DFT results

With DFT-PBE, we obtain for Pt4Co2Ge3 (Amm2) (+1% biaxial strain in the (001) plane) a density of states within about 0.2 eV of the Fermi level of 0.653 states/eV per atom, a spin polarisation near the Fermi level of -43.28 %, a largest spin moment on one atom of 0.820 μB, an energy relative to the unstrained cell of 1.204 meV/atom and a mean in-plane stress, positive in tension of 1.383 GPa.

Calculations on trigonal Mn$_{3}$CdS$_{4}$ (P$\bar{3}$m1) (under 1.5 GPa) with DFT-PBEsol (remark: doubtful) yield a density of states within about 0.2 eV of the Fermi level of 0.050 states/eV per atom and a spin polarisation near the Fermi level of 1.35 %.

With r2SCAN+rVV10, we obtain for CoRuAl2 (P4/mmm) a density of states within about 0.2 eV of the Fermi level of 0.450 states/eV per atom and a mean Fermi velocity of 4.842 10⁵ m/s.

With DFT-PBE, we obtain for C54-TiSi$_{2}$ (+2.4% uniaxial strain parallel to [100]) a density of states within about 0.2 eV of the Fermi level of 0.349 states/eV per atom.